Ba₂NbTe₄ (P2₁/m)
functional: r²SCAN+rVV10
V/N: 38 A^3/atom

F₆InMo (R-3)
functional: DFT-r2SCAN
V/N: 14 A^3/atom

Al₂Cd₄Li₇P₇ (P1)
functional: DFT-r2SCAN
V/N: 18 A^3/atom

Gd₂MnO₅Rb (P4/mbm)
functional: DFT-PBE
V/N: 14 A^3/atom

N₄Ti₃ (Pm-3m)
functional: DFT-r2SCAN
V/N: 10 A^3/atom

Ca₂IrZn₃ (R-3m)
functional: r²SCAN+rVV10
V/N: 18 A^3/atom

CuFe₂NaS₄ (Pc)
functional: DFT-r2SCAN
V/N: 20 A^3/atom

Cs₂GdO₄Tl (R-3m)
functional: DFT-r2SCAN
V/N: 19 A^3/atom